Calculated properties

a shorted capacitor of wurtzite Al0.86B0.14N (0001) between Al(111) electrodes (8 cation planes thick, ordered alloy with zigzag chains of the rarer cation, fcc Al strained to fit the film, abrupt single-domain model, planes counted from the interface that the polarization points away from) was studied in r²SCAN+rVV10 (remark: not checked against measurements; the electrode is strained by up to 5.2%; an electrode reconstructed), where its DOS(E$_{F}$) of cation plane 1 equals 0.0039 per eV per cation, its DOS(E$_{F}$) of cation plane 2 equals 0.00054 per eV per cation, its DOS(E$_{F}$) of cation plane 3 equals 5.7e-05 per eV per cation, its DOS(E$_{F}$) of cation plane 4 equals 1.3e-05 per eV per cation, its DOS(E$_{F}$) of cation plane 5 equals 6.5e-05 per eV per cation and its DOS(E$_{F}$) of cation plane 6 equals 0.00045 per eV per cation.

a wurtzite-structured Al$_{0.86}$B$_{0.14}$N(0001) thin film with nitrogen-terminated MoN(0001) top and bottom electrodes shorted together (8 cation planes thick, ordered alloy with zigzag chains of the rarer cation, NiAs-type MoN strained to fit the film, abrupt single-domain model, planes numbered from the interface P points away from) was studied in r²SCAN+rVV10 (remark: not checked against measurements; the electrode is strained by up to 6.4%; an electrode reconstructed), where its DOS(E$_{F}$) of cation plane 1 equals 0.0050 per eV per cation, its DOS(E$_{F}$) of cation plane 2 equals 0.011 per eV per cation, its DOS(E$_{F}$) of cation plane 3 equals 0.00082 per eV per cation, its DOS(E$_{F}$) of cation plane 4 equals 0.00010 per eV per cation, its DOS(E$_{F}$) of cation plane 5 equals 2.3e-05 per eV per cation and its DOS(E$_{F}$) of cation plane 6 equals 1.8e-05 per eV per cation.

Within r²SCAN+rVV10, a short-circuited TiN(111)/Al$_{0.67}$Sc$_{0.33}$N(0001)/TiN(111) capacitor with a wurtzite film and Ti-terminated electrodes (8 cation planes thick, ordered alloy with zigzag chains of the rarer cation, rock-salt TiN strained to fit the film, abrupt single-domain model, with Ta in place of the metal of the electrode's first plane at its top interface, polarized toward the top interface, planes counted from the interface that the polarization points away from) (remark: not checked against measurements; the electrode is strained by up to 5.6%) is found to have a DOS(E$_{F}$) of cation plane 1 of 0.090 per eV per cation, a DOS(E$_{F}$) of cation plane 2 of 0.011 per eV per cation, a DOS(E$_{F}$) of cation plane 3 of 0.0015 per eV per cation, a DOS(E$_{F}$) of cation plane 4 of 0.00018 per eV per cation, a DOS(E$_{F}$) of cation plane 5 of 0.00017 per eV per cation and a DOS(E$_{F}$) of cation plane 6 of 0.00073 per eV per cation.

Within r²SCAN+rVV10, a wurtzite-structured Zn$_{0.67}$Mg$_{0.33}$O(0001) thin film with boron-terminated TiB$_{2}$(0001) top and bottom electrodes shorted together (8 cation planes thick, ordered alloy with zigzag chains of the rarer cation, AlB$_{2}$-type TiB$_{2}$ strained to fit the film, abrupt single-domain model, planes numbered from the interface P points away from) (remark: not checked against measurements; the electrode is strained by up to 7.3%; an electrode reconstructed) is found to have a DOS(E$_{F}$) of cation plane 1 of 0.013 per eV per cation, a DOS(E$_{F}$) of cation plane 2 of 0.0025 per eV per cation, a DOS(E$_{F}$) of cation plane 3 of 0.0010 per eV per cation, a DOS(E$_{F}$) of cation plane 4 of 0.00034 per eV per cation, a DOS(E$_{F}$) of cation plane 5 of 0.00015 per eV per cation and a DOS(E$_{F}$) of cation plane 6 of 0.00076 per eV per cation.

FE Hf$_{0.5}$Zr$_{0.5}$O$_{2}$(111) (Pca2_1) between (111)-oriented platinum plates with no voltage across them (6 cation planes thick, ordered alloy, fcc Pt strained to fit the film, abrupt single-domain model, polarization counted from cubic fluorite, with Nb in place of all the outermost cations and 1/2 O added for each outermost cation at its top interface, polarized toward the top interface, planes counted from the interface that the polarization points away from) was studied in r²SCAN+rVV10 (remark: not checked against measurements; an electrode reconstructed; the film became distorted at an interface), where its DOS(E$_{F}$) of cation plane 1 equals 0.029 per eV per cation, its DOS(E$_{F}$) of cation plane 2 equals 0.0019 per eV per cation, its DOS(E$_{F}$) of cation plane 3 equals 0.00012 per eV per cation, its DOS(E$_{F}$) of cation plane 4 equals 0.00023 per eV per cation, its DOS(E$_{F}$) of cation plane 5 equals 0.0052 per eV per cation and its DOS(E$_{F}$) of cation plane 6 equals 0.12 per eV per cation.

a short-circuited ZrN(111)/Ga$_{0.67}$Sc$_{0.33}$N(0001)/ZrN(111) capacitor with a wurtzite film and N-terminated electrodes (single-domain ordered alloy film of 8 cation planes, less abundant cation in zigzag chains, atomically sharp contacts to rock-salt ZrN strained to the film, first plane at the interface P points away from) was studied in r²SCAN+rVV10 (remark: not checked against measurements; an electrode reconstructed), where its DOS(E$_{F}$) of cation plane 1 equals 4.6e-05 per eV per cation, its DOS(E$_{F}$) of cation plane 2 equals 1.3e-05 per eV per cation, its DOS(E$_{F}$) of cation plane 3 equals 4e-06 per eV per cation, its DOS(E$_{F}$) of cation plane 4 equals 4.8e-06 per eV per cation, its DOS(E$_{F}$) of cation plane 5 equals 1.8e-05 per eV per cation and its DOS(E$_{F}$) of cation plane 6 equals 0.00014 per eV per cation.

a short-circuited CoSi$_{2}$(111)/Ga$_{0.67}$Sc$_{0.33}$N(0001)/CoSi$_{2}$(111) capacitor with a wurtzite film and Si-terminated electrodes (8 cation planes thick, ordered alloy with zigzag chains of the rarer cation, fluorite-type CoSi2 strained to fit the film, abrupt single-domain model, planes counted from the interface that the polarization points away from) was studied in r²SCAN+rVV10 (remark: not checked against measurements), where its DOS(E$_{F}$) of cation plane 1 equals 0.018 per eV per cation, its DOS(E$_{F}$) of cation plane 2 equals 0.0013 per eV per cation, its DOS(E$_{F}$) of cation plane 3 equals 0.00020 per eV per cation, its DOS(E$_{F}$) of cation plane 4 equals 5e-05 per eV per cation, its DOS(E$_{F}$) of cation plane 5 equals 0.00017 per eV per cation and its DOS(E$_{F}$) of cation plane 6 equals 0.0017 per eV per cation.

Within r²SCAN+rVV10, a wurtzite AlN(0001) slab between two IrAl(110) contacts held at equal potential (8 cation planes thick, CsCl-type IrAl strained to fit the film, abrupt single-domain model, polarized from bottom to top, with one N vacancy in the outermost layer at the top interface, one per 83 Å², neutral cell, planes counted from the interface that the polarization points away from) (remark: not checked against measurements; the electrode is strained by up to 5.8%) is found to have a DOS(E$_{F}$) of cation plane 1 of 0.0040 per eV per cation, a DOS(E$_{F}$) of cation plane 2 of 0.00049 per eV per cation, a DOS(E$_{F}$) of cation plane 3 of 4.6e-05 per eV per cation, a DOS(E$_{F}$) of cation plane 4 of 1.1e-05 per eV per cation, a DOS(E$_{F}$) of cation plane 5 of 3.3e-05 per eV per cation and a DOS(E$_{F}$) of cation plane 6 of 0.00035 per eV per cation.